Calculations on a Ge dangling bond (backed by three Ge) with As in place of the Ge near the interface of GeO2 on Ge(001) (1.4 Å into the Ge from interface 2) with DFT-r2SCAN (remark: one site in one model; shallow levels aren't counted) yield a charge state of lowest formation energy over the whole Ge band gap of 0.00 e.